| Formula | Symmetry | Theory | Longitudinal speed of sound in a polycrystal [km/s] | Transverse speed of sound in a polycrystal [km/s] | Elastic Debye temperature [K] |
|---|---|---|---|---|---|
| monoclinic Ag2Ba2IBr5 | Cm, No. 8 | GGA-PBEsol | 2.617 | 1.283 | 132.9 |
| orthorhombic Al2Ga3InP6 | Pmm2, No. 25 | r²SCAN | 6.460 | 3.732 | 445.8 |
| monoclinic Co6VTiSc4 | C2/m, No. 12 | GGA-PBEsol | 5.573 | 2.613 | 365.3 |
| cubic PdV3N | Pm-3m, No. 221 | PET-OMAD-S (machine-learned potential) | 6.589 | 3.165 | 466.1 |
| orthorhombic Al3GaInSb5 | Imm2, No. 44 | GGA-PBEsol | 4.258 | 2.382 | 253.9 |
| orthorhombic ZrTiGe | Ima2, No. 46 | GGA-PBEsol | 6.151 | 3.667 | 463.8 |
| TiRuTe | F-43m | PET-OMAD-S (machine-learned potential) | 4.410 | 1.811 | 230.0 |
| CsK4ClI4 | Immm | GGA-PBEsol | 2.488 | 1.370 | 130.2 |
| monoclinic In3Al3SbAs5 | Cm, No. 8 | MACE-MPA-0 (machine-learned potential) | 3.890 | 1.999 | 220.2 |
| triclinic In2Au2TeSe3 | P1, No. 1 | GGA-PBEsol | 2.199 | 1.160 | 128.8 |
| cubic MgCaRb2F6 | Fm-3m, No. 225 | SevenNet-l3i5+D3(BJ) (machine-learned potential) | 5.324 | 3.051 | 404.0 |
| pyrite-type PtP2 | Pa-3 | PET-OMAD-S (machine-learned potential) | 5.726 | 3.270 | 434.9 |
| triclinic AlGaIn2Sb3As | P1, No. 1 | MACE-MPA-0 (machine-learned potential) | 3.844 | 2.063 | 218.1 |
| La2Ag3Al | Cm | GGA-PBEsol | 3.554 | 1.624 | 191.2 |
| cubic TaHf3P | Pm-3m, No. 221 | MACE-MPA-0 (machine-learned potential) | 4.007 | 1.651 | 200.5 |
| cubic AlWNb6 | Pm-3, No. 200 | PET-MAD-S 1.6 (machine-learned potential) | 4.751 | 2.166 | 278.7 |
| tetragonal W5MoNb2Ta4 | I4mm, No. 107 | GGA-PBEsol | 4.777 | 2.288 | 301.1 |
| monoclinic PtV2HfS8 | C2/m, No. 12 | r²SCAN | 4.151 | 2.388 | 291.2 |
| half-Heusler TiPtGe | F-43m | r²SCAN | 5.091 | 2.604 | 334.1 |
| LuScS2F2 | Imma | GGA-PBEsol | 5.712 | 3.119 | 427.7 |
| monoclinic Al4InSb4As | Cm, No. 8 | GGA-PBEsol | 4.504 | 2.508 | 271.5 |
| monoclinic SrBaC2O6 | Pm, No. 6 | GGA-PBEsol | 4.675 | 2.404 | 330.4 |
| monoclinic Ga2In2S2TeSe | Pm, No. 6 | GGA-PBEsol | 3.229 | 1.949 | 221.5 |
| In3P2As | C2/m | GGA-PBEsol | 4.347 | 2.401 | 267.1 |